{"formula": "S2Sn", "sg": "P-3m1, No. 164", "case": "1T phase, slip plane (0001), shear direction [-1100], remaining stresses relaxed to zero", "xc": "rev-vdW-DF2", "remark": "not checked against measurements; the indices depend on the axes' setting, which may be turned 180° about c from the usual one", "critical engineering shear strain at the stress peak [%]": 12.2}
{"formula": "Al2MgO4", "sg": "Fd-3m, No. 227", "case": "spinel, (111)[1-10] shear, all other stress components relaxed", "xc": "r²SCAN", "remark": "not checked against measurements; in r2SCAN an instability sets in before the peak", "critical engineering shear strain at the stress peak [%]": 42}
{"formula": "Si3N4", "sg": "P31c", "case": "α-Si3N4-type structure, in shear on (11-20) along [0001], other stresses relaxed", "xc": "r²SCAN", "remark": "not checked against measurements; the indices depend on the axes' setting, which may be turned 180° about c from the usual one", "critical engineering shear strain at the stress peak [%]": 28}
{"formula": "Ni", "sg": "Fm-3m, No. 225", "case": "fully relaxed (001)[110] shear deformation", "xc": "PBEsol", "remark": "not checked against measurements; in PBEsol an instability sets in before the peak", "critical engineering shear strain at the stress peak [%]": 21}